DFT results

VNbMoP3 (R3, #146); r²SCAN+SOC; volume: 15 Å³/atom
Ba2BiI (R-3m, #166); DFT-PBEsol; hole mass (harmonic mean over directions): 0.449 m_e; shear modulus (Hill average): 12.10 GPa; Young's modulus (Hill average): 30.56 GPa; elastic constant C11: 41.34 GPa; elastic constant C12: 13.51 GPa
Ga2ScAsS3 (Cm); DFT (r2SCAN); lattice constant a: 13.68 Å; lattice constant b: 3.880 Å; lattice constant c: 6.572 Å; density: 3.423 g/cm³; mean distance to the nearest neighbour: 2.308 Å; β of the conventional cell: 98.68 °
Cs2CaMgAs2 (P-4m2, #115); DFT (r2SCAN) (remark: without LO-TO splitting); highest zone-center phonon frequency: 245 cm-1